{"compound": "Cd1 Hg2 S1 Te3 Zn1", "space_group": "Cm", "method": "SOGGA11-X", "remark": "doubtful: it includes the strain energy of another functional's geometry", "mixing enthalpy with respect to Cm CdHg2ZnTe4 and Cm CdHg2ZnS4 [meV/atom]": 29.19}
{"compound": "CdHg2ZnTe2S2", "space_group": "Cm", "method": "DFT-LDA", "remark": "doubtful: it includes the strain energy of another functional's geometry", "mixing enthalpy with respect to Cm CdHg2ZnTe4 and Cm CdHg2ZnS4 [meV/atom]": 48.12}